Computed values

1. AlNb2Ru3 (P4/mmm): PET-OMat-S (machine-learned potential) ΔEf -0.43 eV/atom
2. B3PSb2 (P3m1): OFR2 ΔEf 0.18 eV/atom
3. CdZn3Se3Te (Cm, #8), +3% strain along the [001] axis, no transverse cell relaxation: MN12-SX calculated Eg (direct) 1.111 eV
4. LiHgSBr (P3m1, #156): PET-OMat-S (machine-learned potential) ΔEf -0.87 eV/atom
5. Zr3MnO (Pm-3m, #221), ε_[110] = -2%, uniaxial: hybrid DFT (HSE06) (remark: without LO-TO splitting) top zone-centre optical mode 532 1/cm
6. AlGaPBi (Cc): hybrid DFT (HSE06) atomic volume 25.4 A^3/atom
7. InGeCrF6 (P3, #143), +1.5% strain along the [11-20] axis, no transverse cell relaxation: r²SCAN+rVV10 (remark: without LO-TO splitting) top zone-centre optical mode 572 1/cm
8. ScInAl2N4 (P-4m2), at 2.5 GPa: SevenNet-0 (machine-learned potential) lowest optical-branch frequency at the BZ center (negative for an imaginary mode) 118.9 1/cm
9. Ga3AlN2P2 (P3m1, #156), fixed Ga3AlN2As2 cell: r²SCAN+rVV10 electronic density of states near the Fermi level (within about 0.2 eV) 0.061 states/eV per atom
10. chalcopyrite lithium gallium diselenide: DFT (PBEsol) C33 53.08 GPa, C44 26.35 GPa, highest zone-center phonon frequency of the computed cell 341.4 1/cm, VRH Poisson's ratio 0.307, isotropic aggregate VP 3.808 km/s, transverse acoustic velocity vT in polycrystalline form 2.008 km/s
11. Cu3Au-type NbIr3, +3% strain along the [110] axis, no transverse cell relaxation: rev-vdW-DF2 electronic density of states near the Fermi level (within about 0.2 eV) 0.433 states/eV per atom, avg. Fermi velocity vF 5.755 10⁵ m/s, strain energy per atom 24.00 meV/atom, σ_uniaxial (tensile > 0) 16.43 GPa
12. TaNb5N3 (Cm): hybrid DFT (HSE06) electronic density of states near the Fermi level (within about 0.2 eV) 0.291 states/eV per atom
13. HgMg2S2Se (R3m, #160): HISS+SOC Debye temperature from elastic constants 240.9 K
14. LaPtSiN (P4/nmm, #129): hybrid DFT (HSE06) (remark: without LO-TO splitting) top zone-centre optical mode 841 1/cm
15. stannous selenide (SnSe) (P63mc, #186): rVV10 lowest optical-branch frequency at the BZ center (negative for an imaginary mode) 21.56 1/cm
16. Sc4SeS5 (Pm, #6): DFT (PBEsol) (remark: doubtful) static dielectric constant κ 17.9
17. H8PNF2 (F-43m, #216): DFT (LDA) CBM effective mass 0.71 m₀
18. LaAuCu2 (R3m, #160): DFT (r2SCAN) (remark: without LO-TO splitting) top zone-centre optical mode 196 1/cm
19. MoFe3Si2 (P4/mmm, #123): DFT (r2SCAN) atomic volume 11.0 A^3/atom
20. TiCoAgCu (P4mm, #99): r²SCAN+rVV10 electronic density of states near the Fermi level (within about 0.2 eV) 0.859 states/eV per atom, avg. Fermi velocity vF 2.395 10⁵ m/s
21. TiW3 (Fm-3m, #225): RPA@r²SCAN ΔEf -0.03 eV/atom
22. TaNbN2 (Pmm2, #25): PET-MAD-S 1.6 (machine-learned potential) lowest optical-branch frequency at the BZ center (negative for an imaginary mode) 114.4 1/cm
23. L11 PdAg (R-3m, #166): OFR2 calculated electronic band gap 0.00 eV
24. CoNi2 (I4/mmm, #139): r²SCAN+SOC calculated electronic band gap 0.00 eV
25. MnFeNiGa (F-43m, #216): SCAN electronic density of states near the Fermi level (within about 0.2 eV) 0.541 states/eV per atom, avg. Fermi velocity vF 2.270 10⁵ m/s, spin polarization near the Fermi level 68.86 %, highest spin moment of any atom 3.167 μB
26. Cd6S2SeTe3 (P3m1, #156): DFT (r2SCAN) lowest optical-branch frequency at the BZ center (negative for an imaginary mode) 19.09 1/cm, average lattice thermal conductivity at 300 K 3.347 W/m-K, lattice thermal conductivity perpendicular to the c axis at 300 K 3.529 W/m-K, directionally averaged lattice thermal conductivity at 300 K without isotope scattering 3.385 W/m-K
27. TaMo2 (Fd-3m, #227): DFT (LDA) atomic volume 16.4 A^3/atom
28. Ba2AlTaO6 (Fm-3m): hybrid DFT (HSE06) (remark: without LO-TO splitting) top zone-centre optical mode 798 1/cm
29. MgBeZn2Se4 (P3m1, #156): SevenNet-0 (machine-learned potential) ΔEf -0.83 eV/atom
30. In4As3P (Cm): DFT (PBEsol) atomic volume 27.5 A^3/atom
31. BeZnSeTe (R3m, #160): r²SCAN+D3(BJ) calculated Eg (direct) 1.940 eV
32. Mo2Si3C5 (R3m), -1% uniaxial strain along [0001]: hybrid DFT (HSE06) electronic density of states near the Fermi level (within about 0.2 eV) 0.216 states/eV per atom, strain energy per atom 1.507 meV/atom, σ_uniaxial (tensile > 0) -4.455 GPa